Calculated properties

Formula & Space group & Method & Drude plasma frequency [eV] & RMS Fermi velocity [×10⁵ m/s] & ρ·λ [×10⁻¹⁶ Ω m²] & Lowest plasma frequency ω$_{p}$ [eV] & Largest principal plasma frequency [eV] & Electrical resistivity times electron mean free path (ρ·λ) for transport along the best axis [×10⁻¹⁶ Ω m²] \\
\hline
Mo3Al2GeSi3 & C2 & r2SCAN & 2.67 & 2.67 & 21.2 & 2.12 & 3.47 & 14.0 \\